Calculated properties

Task: estimate the r²SCAN on HSE06 geometries result for a substitutional scandium impurity at the silicon site (Sc<sub>Si</sub>) in α-quartz SiO<sub>2</sub> in P3<sub>2</sub>21 (charge +1, spin 1, about C1 symmetry, nucleus: Si with 4 O at 1.61 to 1.66 Å, 1.66 Å from the atom with the most spin) (remark: a lower, rearranged state exists; the isotropic part lacks core polarization).
Answer: isotropic hyperfine interaction with the ²⁹Si nucleus 21.1 MHz and anisotropic HF interaction constant b for ²⁹Si (defined by A∥ = a + 2b) 0.54 MHz

Q: What does r2SCAN meta-GGA give for a Zn atom (with a share of the trapped electrons; neighbours O at 1.94, 2.11 and 2.11 Å; nearest metal In at 2.57 Å; 3.01 Å from the defect) at interstitial H (charge -1; as a hydroxyl; nearest metals Ga at 2.4 Å, Zn at 2.5 Å, Ga at 2.7 Å, In at 2.9 Å and Zn at 3.0 Å) in low-density amorphous structure of InGaZnO<sub>4</sub> at 5.53 grams per cubic centimetre (remark: not checked against measurements; a learned potential made the glass; metals trap two of the electrons, and in HSE06 such forms are almost never as stable as charge +1; includes a lasting rearrangement of the glass; without the cell's charged background, about 0.2 eV higher per unit of positive charge; with the core hole its sign may differ)?
A: The ΔE<sub>B</sub>(Zn 1s, initial state) with respect to the pristine-film Zn average is 0.50 eV and the initial-state contribution to the Zn 1s binding energy shift, referenced to the same atom with no defect present is 0.29 eV.

Q: What does r²SCAN+rVV10 give for the reaction PhPO3H2 → C6H6O3P* + H* (by O-H scission; PhPO3H2 = phenylphosphonic acid) on pristine Ru(0001) (1.01 nm² cell)?
A: The d<sub>TS</sub>(O–H) of the bond cleaved in the reaction is 1.23 Å, the minimum possible magnitude of the transition state's imaginary frequency is 1217 1/cm and the ZPE correction to E<sub>TS</sub> (reference: separated reactants) is -0.27 eV.

Q: What does r2SCAN meta-GGA give for the nitrogen-carbon pair (N<sub>O</sub>–C<sub>O</sub>) in monoclinic HfO<sub>2</sub> (charge +1, at a 3-fold site of O, C1 symmetry)?
A: The C–N bond length at the defect is 1.290 Å and the net integrated spin magnetization is 0 Bohr magnetons.

Q: What does PBEsol at r²SCAN's lattice give for N on Si's site next to interstitial O in diamond cubic Si in Fd-3m (charge -1, C1 symmetry, local vibrational mode: the highest of 4, an asymmetric Si-O-Si stretch)?
A: The ω<sub>harm</sub> (64-site cell, 1 k-point) is 1041 1/cm.